DFT results

monoclinic CuGaW$_{2}$O$_{8}$ (P2), under biaxial strain of +1.5% in the (010) plane
functional: PBE
volume: 11.3 Å³ per atom